Calculated properties

[LAK on r2SCAN geometries] amorphous InGaZnO4, O atom (bonded to 1 In and 2 Ga; 2.93 Å from the defect) at an O vacancy holding two H (charge +2; as one H on metal and a hydroxyl; the missing O was bonded to 3 In and 1 Zn; nearest metals In at 2.0 Å, In at 2.3 Å, In at 2.4 Å, Zn at 2.4 Å and Zn at 3.0 Å) (remark: such values missed their lab check; a learned potential made the glass): quadrupole coupling C_Q of ¹⁷O = -4.19 MHz